{"compound": "Cl_O defect in a-In-Ga-Zn-O with a cation ratio of In:Ga:Zn = 1:1:2", "system": "at an O site originally bonded to Ga at 1.90 Å, Zn at 2.08 Å, In at 2.09 Å, Zn at 2.25 Å", "method": "DFT-HSE06", "remark": "a learned potential made the glass; not checked against measurements; one site in one model; a lower form exists; includes a lasting rearrangement of the glass", "Fermi level, counted upwards from the conduction band minimum, at which the ion takes two electrons and parts into a neutral O vacancy and a distant ion (charge +1) [eV]": -0.02}
{"compound": "F on O's site in amorphous In-Ga oxide (In:Ga = 1:5)", "system": "at an O site originally bonded to Ga at 1.89 Å, Ga at 1.93 Å, Ga at 2.06 Å, Ga at 2.28 Å", "method": "HISS", "remark": "a learned potential made the glass; not checked against measurements; one site in one model; includes a lasting rearrangement of the glass", "Fermi level, counted upwards from the conduction band minimum, at which the ion takes two electrons and parts into a neutral O vacancy and a distant ion (charge +1) [eV]": 0.47}